r²SCAN run on ordered Cd0.5Zn0.5S (110) (Pmc2_1), top layer CdZnS2, then CdZnS2 finished: vertical relaxation of surface zinc (negative towards the centre of the slab) = -0.58 Å, vertical relaxation of surface cadmium (negative towards the centre of the slab) = -0.46 Å